When CsTlF$_3$ (space group Fm$\bar{3}$m) (under biaxial strain of +1% in the (001) plane) is calculated with DFT (LDA), the atomic volume is 20.6 Å³/atom.